N/NiSi(010) with Ni/Si termination, N present as an atomic layer, cell axes b < a < c, 5.2 N per square nanometre; BEEF-vdW on rescaled rev-vdW-DF2 geometries (remark: the same calculation in rev-vdW-DF2 missed its lab check on pure metals); average adsorption energy per N atom relative to NH3(g) − 3/2 H2(g), negative if exothermic: -0.08 eV
layer of N adatoms on Rh(100), 10.4 N/nm²; rev-vdW-DF2 (remark: this method missed its lab check on pure metals; metastable, as a structure with two adatoms bonded lies lower); average adsorption energy per N atom relative to NH3(g) − 3/2 H2(g), negative if exothermic: 0.83 eV
layer of atomic N on the ferromagnetic Co(0001) surface, 4.2 N/nm²; BEEF-vdW on rescaled rev-vdW-DF2 geometries (remark: the same calculation in rev-vdW-DF2 missed its lab check on pure metals); average adsorption energy per N atom relative to NH3(g) − 3/2 H2(g), negative if exothermic: 0.66 eV
atomic N adlayer on the Si-terminated TaSi2(10-12) surface, 9.8 N/nm²; RPBE on rescaled rev-vdW-DF2 geometries (remark: the same calculation in rev-vdW-DF2 missed its lab check on pure metals; the layer reconstructs the surface, and other reconstructions may be lower); average adsorption energy per N atom relative to NH3(g) − 3/2 H2(g), negative if exothermic: 0.30 eV
atomic N adlayer on the Al-terminated Al3Ta(110) surface, 4.3 N/nm²; BEEF-vdW on rescaled rev-vdW-DF2 geometries (remark: the same calculation in rev-vdW-DF2 missed its lab check on pure metals); average adsorption energy per N atom relative to NH3(g) − 3/2 H2(g), negative if exothermic: 0.16 eV